Calculated properties

compound & space group & case & functional & remark & result \\
\hline
Ba2BN2F & Pnma & B vacancy & r2SCAN with HSE06 band edges & - & zero-phonon line (ZPL) for hole capture at q = 0 2.37 eV; Franck-Condon shift dFC for capture of a hole by a center of charge 0 0.72 eV; mean energy of the phonons coupled to hole capture by a centre of charge 0 38 meV; Huang–Rhys factor (lower bound) for hole capture in the 0 charge state 19.1; classical nonradiative hole-trapping barrier (defect charge 0 before capture) 0.94 eV; luminescence peak if a centre of charge 0 captures a hole radiatively 1.65 eV \\
bulk 2H-molybdenum disulfide & - & argon interstitial migration, neutral charge state & r2SCAN meta-GGA & r2SCAN's barrier changed by -0.35 eV from the smaller supercell to the larger, so it may not be converged in the cell's size & barrier to migration along the (0 0 1) plane 1.41 eV \\
Ir₂CuAl₄ & R3̄m, #166 & neutral V(Al) center, Wyckoff 6c, x = 0, y = 0, z = 0.39, aluminum-rich & r2SCAN meta-GGA & - & formation energy E_f 2.01 eV \\
Pt₃Pb₂Se₂ & Cmcm, #63 & (010) facet, PtSe₂ termination above Pb & r2SCAN meta-GGA & - & vacuum work function 4.45 eV \\
BaMo₂O₂(P₂O₇)₂ & P2₁/c, #14 & (102̄) facet, O (out of 3 O) termination above 2 O (out of 3 O) and P & r2SCAN+U & - & magnetization integrated within the sphere around each topmost Mo atom 0.41 Bohr magnetons \\
Gd₂CCl & R3̄m, #166 & (101̄4) facet, Gd termination above CCl & r2SCAN meta-GGA & - & magnetization integrated within the sphere around each topmost Gd atom 7.00 Bohr magnetons \\
Mg3CdTe4 & P-43m & Ni on Mg's site, in the growth that favours it most & r2SCAN+rVV10 with HSE06 band edges & - & defect formation energy of the +2 charge state for EF at the valence band edge 1.10 eV; defect formation energy of the +1 charge state for EF at the valence band edge 0.60 eV; defect formation energy of the 0 charge state for EF at the valence band edge 0.97 eV; defect formation energy of the -1 charge state for EF at the valence band edge 2.78 eV; defect formation energy of the -2 charge state for EF at the valence band edge 5.91 eV \\
KPt2S3 & R-3m & Cl on S's site & r2SCAN with HSE06 band edges & - & E(0/+) - E_VBM 1.15 eV; donor ionization energy (0/+) 0.96 eV; acceptor ionization energy (−/0) 1.79 eV; E_CBM - E(−/0) 0.32 eV \\
NdNiC₂ & Amm2, #38 & (111) facet, Ni termination above Nd & r2SCAN meta-GGA & - & vacuum work function 2.87 eV \\
monoclinic gallium(III) sulfide & Cc, #9 & F(S) center, 4a site at (0.2, 0.09, 0.63) & HSE06 hybrid DFT & - & E(−/+) - E_VBM 1.96 eV; E_CBM - E(−/+) 0.98 eV \\
tungstenite (tungsten disulfide) & P6₃/mmc, #194 & Cl(S) center & r2SCAN+rVV10 with HSE06 band edges & - & unpaired electron number in the q = +1 state 0.00; unpaired electron number in the q = 0 state 1; unpaired electron number in the q = -1 state 0.00 \\
Sm₃Ir & Pnma, #62 & (010) facet, Sm termination above SmIr & r2SCAN meta-GGA & - & vacuum work function 2.78 eV \\